Simulation summary

At the r2SCAN+rVV10 level, a single N adatom on Al(100) shows a nearest-neighbour distance to Al at the preferred adsorption site of 1.85 Å, an adatom height at the lowest-energy site, relative to the outermost atom of the clean surface of -0.81 Å and a size of the adatom's Hirshfeld spin moment at its lowest-energy binding site of 0.00 μB.